DFT results

| Formula | Symmetry | System | Theory | Remark | Result |
|---|---|---|---|---|---|
| Si dangling bond (Si_2O≡Si•) near the interface of the HfO2/SiO2 stack with Si(001) (model 2) | - | 0.5 Å into the Si from interface 1, the upper (001) face of Si against SiO2, total charge 0, reaction: Si• + H2O → Si-OH + H | r2SCAN | one path at one site in one model; the released atom ends up bonded, not free; not checked against measurements | energy of the initial state relative to the neutral dangling bond alone and H2O in the gas -0.33 eV; energy of the transition state relative to the neutral dangling bond alone and H2O in the gas 0.05 eV; energy of the final state relative to the neutral dangling bond alone and H2O in the gas -2.02 eV |
| zinc-blende indium(III) phosphide | #216 | (v_P + C_P) complex, charge +2, Cs symmetry, local vibrational mode: the highest of 3, mainly a stretch of In-C | PBEsol at r2SCAN's lattice | - | harmonic wavenumber (64-site cell, one k-point) 576 cm-1 |
| amorphous InGaZnO_x (In/Ga/Zn molar ratio 10/1/1) | - | O atom (bonded to 3 In; 3.09 Å from the defect) at an O vacancy holding one H (charge -1; as H on metal; the missing O was bonded to 3 In and 1 Zn; nearest metals In at 2.1 Å, In at 2.1 Å, Zn at 2.2 Å, In at 2.6 Å and Zn at 3.7 Å) | LAK on r2SCAN geometries | such values missed their lab check; a learned potential made the glass; it may ionize in a larger cell; metals trap two of the electrons, and in HSE06 such forms are almost never as stable as charge +1 | quadrupole coupling C_Q of ¹⁷O 2.72 MHz |
| SiGe etching by aqueous OH⁻ plus N(CH3)4⁺ (cluster Ge(SiH3)3-SiH3, Ge-Si bond broken) | - | microsolvated by 3 additional H2O, c(preassociated etchant) = 1 mol/L, direct path without an adduct | LC-ωPBE-D3(BJ)/SMD//B3LYP-D4 | this method missed its lab check; ωB97M-V's barriers for Ge and SiGe are far above those from measured etch rates | Gibbs energy barrier at 25 °C (largest rise from the reactants or any minimum reached first) 137.3 kJ/mol; log10 of the Eyring rate per bond in s⁻¹ (25 °C, 1 mol/L of preassociated etchant) -11.3 |